First-principles data

According to LDA on r2SCAN+rVV10 geometries, Al in place of Hf at the 180° domain wall on (010) in polar orthorhombic (Pca21) Hf0.5Zr0.5O2 (with the tetragonal pattern kept and the polar layers in register, cations ordered in planes that alternate along c, at -1% biaxial strain across the polar axis, charge -1, defect at (0, 0, 0) of the non-polar parent's cell, one defect per 53 Å² of wall, wall moving with oxygen staying in its cation tetrahedron) (remark: not checked against measurements; the wall slides freely from some places; uncorrected for its images' field, which can attract the wall) has an overall activation energy for the domain wall to cross the defect, easier direction of 0.472 eV and a ΔE_barrier for the DW to pass the defect, overall, harder direction of 0.473 eV.
According to r2SCAN, a Ga atom (bonded to 4 O; 1.74 Å from the defect) at an O vacancy holding two H (charge 0; as two H on metals; the missing O was bonded to 3 Ga; nearest metals Ga at 1.7 Å, Ga at 1.9 Å, Ga at 2.0 Å, Ga at 3.2 Å and Zn at 3.2 Å) in amorphous Ga-Zn-O with Ga:Zn = 5:1 (remark: not checked against measurements; a learned potential made the glass; includes a lasting rearrangement of the glass; with the core hole its sign may differ) has a Ga 1s XPS binding energy shift (initial-state approximation) referenced to the mean of all Ga sites in the defect-free film of 0.50 eV and a Ga 1s binding energy shift in the initial-state approximation, relative to the same atom without the defect of 0.68 eV.
At the HISS level, a Si dangling bond (backed by three Si) with added F near the interface of HfO2/SiO2 on Si(001) (model 2) (at a depth of 0.8 Å in Si, measured from interface 1 between its upper (001) face and SiO2) (remark: one site in one model; the site was built around H, so may be tight; a lower structure may be missing; not checked against measurements) shows a passivation energy relative to F2 molecules (negative if exothermic) with the Fermi level at Si midgap of -5.15 eV and a reaction energy ΔE of defect + HF → passivated defect + 1/2 H2 (Fermi level at Si midgap, negative when exothermic) of -2.11 eV.
At the PBEsol ΔSCF on r2SCAN geometries level, a Ti atom (bonded to 2 O at 2.01 to 2.12 Å, 3 N at 2.07 to 2.16 Å and 1 Al at 2.88 Å; bonded to the added Al; in the electrode's outer plane that the polarization points towards) at Al on Zr's site (2.8 Å into the orthorhombic Hf0.5Zr0.5O2 from the electrode's outer plane that the polarization points towards) in a stack of orthorhombic Hf0.5Zr0.5O2 capacitor with TiN(111) electrodes (remark: atoms' shifts narrowly missed their lab check; one small model of the interface; the stack's own moments are left out) shows an E_B(Ti 2p, with defect) − E_B(Ti 2p, same atom without defect) of 0.18 eV, an initial-state contribution to the Ti 2p core-level shift relative to the same atom without the defect of 0.24 eV and a contribution of final-state screening to the titanium 2p XPS shift compared with the same atom without the defect of -0.06 eV.
At the ωB97M-V/SMD//B3LYP-D4 level, the first transition state in the aqueous cleavage of the Ti-O bond of Ti(OH)3-OTi(OH)3 (a cluster model of TiO2) by H3PO4 (1 further explicit water, etchant at 1 mol/L, a path on which the metal first binds the new group; at this point: Ti-O forms) shows a Wiberg bond index of the Ti–O bond to the leaving group of 0.87, an intrinsic atomic orbital partial charge on the central titanium atom of 1.53 e, a q_IAO(leaving O) of -0.72 e and a WBI(Ti–O, forming) of 0.06.
At the r2SCAN level, a free-standing (100) nanofilm (thickness 1.22 nm) of PtAl [P213] (10 at. layers, each face Al/Pt-term. and cut 0.92 Å above next Al/Pt layer, ordered F(ads) on top face, 4.2 at./nm², T = 300 K, I ∥ lower-conductance in-plane <100>) (remark: not checked against measurements) shows a Sharvin conductance per unit width of 4.21 G₀/nm, a ballistic conductance per unit area of 0.267 ×10¹⁵ S/m², a ballistic conductance per area normalized to the bulk value of 1.32, a conductivity relative to bulk at the same constant relaxation time of 1.08 and a ballistic conductance ratio G/G_clean (same crystallographic direction) of 0.842.
At the r2SCAN+rVV10 level, the etch step (*N)2(*NH)SiF + COF2(g) → (*N)2SiF2 + *NH(COF) (COF2 breaking the Si-N back bond (to *NH)) on amorphous Si3N4 with F and NH surface densities of 4.3 and 4.3 nm⁻², respectively (cleavage of the 1.69 Å bond of the Si initially coordinated by F at 1.59 Å and N at 1.69, 1.80 and 1.84 Å, cell area 1.16 nm²) (remark: one patch of a glass that a learned potential made; one site of one small amorphous model; the surface is metastable, as it has a lower form) shows a zero-point energy correction to the barrier relative to the adsorbed reactant of 0.00 eV, a zero-point energy correction to the TS energy with respect to the isolated reactants of 0.03 eV and a zero-point contribution to the adsorption energy of the reactant of 0.03 eV.
According to r2SCAN+rVV10//rev-vdW-DF2, SiH2I adsorbed on the I-precovered Si-terminated C54-TiSi2(111) surface (5.9 I/nm²) (slab cell with a surface area of 1.36 nm²) (remark: the same calculation in rev-vdW-DF2 missed its lab check on clean surfaces; the layer has a lower arrangement that the search missed) has an E_f [SiH4(g)/HI(g)/H2(g) reference] of -0.80 eV and a ΔΔE_ads vs. clean surface (positive = weaker binding) of 0.67 eV.
At the rev-vdW-DF2 level, an ordered monolayer of the amine C8H19N (R-NH2 → RNH2*, R = octyl) on bare tetragonal SrTiO3(001), TiO2-ended (molecular coverage 3.3 nm⁻², 1 per periodic cell) (remark: this kind of calculation missed its lab check) shows a monolayer thickness d between the uppermost atoms of the uncoated substrate and of the molecules, neglecting H of 7.9 Å.
At the harmonic transition-state theory on r2SCAN+rVV10//rev-vdW-DF2 level, the reaction Mo(CH2CHCH2)Cp(CO)2* + O* → MoCp(CO)2* + CH2CH(CH2)O* on Mo(110) precovered with 4.6 O per nm² (slab cell with a surface area of 1.75 nm²) (remark: the same calculation in rev-vdW-DF2 missed its lab check on clean surfaces' barriers; only an estimate, as no saddle converged; may be too fast, as any rise to the separated fragments isn't counted) shows a log10 of the forward rate coefficient in s⁻¹ per surface site at 200 °C, for unit coverages of the reactants of -8.5, a log10 of the forward rate coefficient in s⁻¹ per surface site at 300 °C, for unit coverages of the reactants of -4.6 and a log10 of the forward rate coefficient in s⁻¹ per surface site at 400 °C, for unit coverages of the reactants of -1.9.
According to r2SCAN+rVV10, a C atom (in C7H12HfNO; bonded to H, 2 C and Hf; one of 5 alike) of the adsorbed product of the step O-Hf(C5H5)(NMe2)2* + H2O → O-Hf(C5H5)(NMe2)(OH)* + HNMe2 (earlier: HfCp(NMe2)3 binds at O-H and loses NMe2 as HNMe2) on hydroxylated (001) surface of monoclinic HfO2 with 7.6 bridging OH groups per nm² (0.95 nm⁻² coverage) (remark: the product may have lower forms) has an internuclear distance of the carbon-hydrogen bond of 1.08 Å, a C-C bond distance of 1.41 Å, an internuclear distance of the carbon-hafnium bond of 2.58 Å and a z − z(top heavy atom of the adsorbate-free surface) of 2.4 Å.
At the HISS level, interstitial H in amorphous In-Ga-Sn oxide (In:Ga:Sn = 1:1:1) (remark: a learned potential made the glass; not checked against measurements; some of its traps are shallow in r2SCAN, and may ionise in a larger cell) shows a SD over sites of E(OH beside 2 trapped e⁻) − E(hydride) at q = -1 of 0.31 eV.
According to r2SCAN, a Zn atom (bonded to 4 O; 3.60 Å from the defect) at an O vacancy (charge +2; the missing O was bonded to 1 In and 3 Zn; nearest metals Zn at 1.9 Å, Zn at 2.3 Å, In at 2.3 Å, Zn at 2.6 Å and Zn at 2.9 Å) in amorphous In-Zn-O with In:Zn = 1:2 (remark: such values missed their lab check; a learned potential made the glass; the sign means little, as η is near 1) has a ⁶⁷Zn quadrupolar coupling constant C_Q of 21.9 MHz and an EFG tensor asymmetry of 0.97.
At the RPBE//rev-vdW-DF2 level, SiH3SiH2/Si-terminated Mo3Si(110) with an Cl precoverage of 8.9 nm⁻² (slab cell with a surface area of 1.35 nm²) (remark: the same calculation in rev-vdW-DF2 missed its lab check on clean surfaces; the layer rearranges into a higher form than its reference, and a lower one may exist) shows a ΔE_form (ref. SiH4(g) and H2(g)) of 1.91 eV.
According to rev-vdW-DF2 with HSE06 band edges, In-site Co in ordered In0.25Al0.75P [P-43m] (ordered alloy, chemical potentials referenced to the elemental phases) (remark: not checked against measurements) has a formation energy with the Fermi level at midgap of 1.35 eV and a most stable charge state with the Fermi level at midgap of -1 e.
According to detailed balance with unit sticking on r2SCAN+rVV10//rev-vdW-DF2, SiH3CH3 adsorbed on Si-terminated Mo5Si3(110) (remark: the same calculation in rev-vdW-DF2 missed its lab check on binding energies; some starts fell apart, so it may be short-lived) has a log10 of the desorption rate constant in s⁻¹ at 200 °C of 2.2, a log10 of the desorption rate constant in s⁻¹ at 300 °C of 4.7 and a log10 of the desorption rate constant in s⁻¹ at 400 °C of 6.4.